DFT results

formula; symmetry; method; lowest zone-center optical phonon frequency (negative if imaginary) [cm^-1]
Li3KS2; R-3m, #166; MACE-MPA-0 (machine-learned potential); 50.58
PdCo2Si2; P4/mbm, #127; DFT (PBEsol); 25.63
Sn3WS4Se4; R3m, #160; SevenNet-l3i5 (machine-learned potential); 43.25
Mn2ZnC; R-3m; PET-OMat-S (machine-learned potential); 119.4
Ga2Sr; P6/mmm, #191; DFT (PBEsol); 76.79
Sr2Sb2O7; C2/m; PET-OMat-S (machine-learned potential); 82.39
Tl5Br4I; C2/m; PET-OMAD-S (machine-learned potential); 25.77
Ni2PdTa3; P4/mmm, #123; DFT (PBEsol); 76.11
WMo5Al2; P-4m2; EAM (force field); 142.0
Y4O3; I4/mmm, #139; MACE-MPA-0 (machine-learned potential); 118.3
Pt2Ti5Ta; P-4m2, #115; EAM (force field); 67.10
Sn2Cu3Ag3; Pmmm, #47; DFT (PBEsol); 58.19